First-principles data

## Zn$_2$Hg$_2$CdS$_5$ (R3m)
DFT (PBEsol) results
remark: doubtful: the gap is so narrow that the bands may be inverted
hole effective mass (harmonic mean over directions): 0.157 mₑ

## Ti4Nb4Rh (I4/mmm), (100) surface, 9.6 Å film
DFT (r2SCAN) results
WF: 3.40 eV

## YBiSe (P4/nmm), (100) surface, 4.2 Å film
DFT (PBEsol) results
ionisation energy: 4.77 eV

## 211 MAX phase AlV$_2$C, Hf atom occupying a vanadium lattice site (Hf$_{\mathrm{V}}$), sublattice concentration 1/16
BLYP results
remark: doubtful: it includes the strain energy of another functional's geometry
substitutional energy: 0.15 eV